Calculated properties

When unstrained AlP (cubic, F-43m) is measured, the smallest direct gap is 3.6 eV (4.2 K, at Γ point). 2H-AlP (under biaxial strain of -1.6% in the (0001) plane) was studied in r2SCAN, where its computed smallest direct gap equals 3.203 eV.

Experiment gives PbSb2S4 (zinkenite, F5_6 orthorhombic, Pnma) a band gap of 1.38 eV (77 K, photoconductivity spectra). Within sX-LDA, PbSb2S4 in R-3m, no. 166 is found to have a computed smallest direct gap of 0.691 eV.

Within DD-PBE0, Sn2F3Br in Cmcm is found to have a computed smallest direct gap of 4.356 eV.

Pb4Se3Te in Imm2, no. 44 was studied in HSE06, where its computed smallest direct gap equals 1.385 eV.

Experimentally, Cu2CdSnS4 (stannite, I-42m) at ambient pressure has a band gap of 1.29 eV (direct). černýite (Cu2CdSnS4) (at p = 6 GPa) was studied in revPBE0, where its computed smallest direct gap equals 2.047 eV.

Al4P2AsSb in R3m, no. 160 (under biaxial strain of +3% in the (0001) plane) was studied in r²SCAN50, where its computed smallest direct gap equals 3.473 eV.

Within HSE06, InNbF6 in Fm-3m, no. 225 is found to have a computed smallest direct gap of 4.225 eV.

YScO3 in Imma, no. 74 (at p = 15 GPa) was studied in LDA, where its computed smallest direct gap equals 3.711 eV.

Within GLLB-SC, Ba2SF2 in P-3m1 is found to have a computed smallest direct gap of 6.654 eV.

Within r2SCAN, Ba2SrWO6 in I4/m is found to have a computed smallest direct gap of 3.436 eV.

In2Ga2BAs5 in I-4m2, no. 119 (+4.5% axial strain in the [110] direction) was studied in HISS, where its computed smallest direct gap equals 0.721 eV, its energy relative to the unstrained cell equals 12.85 meV/atom and its uniaxial stress, positive in tension equals 4.230 GPa.

HfSn2Se6 in C2/m, no. 12 was studied in HSE12, where its computed smallest direct gap equals 1.378 eV.

Experimentally, unstrained SiC (3C, F-43m) has a smallest direct gap of 6.0 eV (298 K). SiC in P42/mnm, no. 136 (under biaxial strain of +0.8% in the (001) plane) was studied in r²SCANh, where its computed smallest direct gap equals 4.109 eV.

Be2SSe in P-4m2, no. 115 (-0.8% axial strain in the [110] direction) was studied in r2SCAN, where its computed smallest direct gap equals 3.198 eV.

Cd5S3Se2 in I-4m2 (+1% uniaxial strain along [001]) was studied in PBEsol, where its computed smallest direct gap equals 0.696 eV.

Ga6As5Sb in P-4m2, no. 115 (fixed Al6As5Sb cell) was studied in HSE06, where its computed smallest direct gap equals 0.956 eV.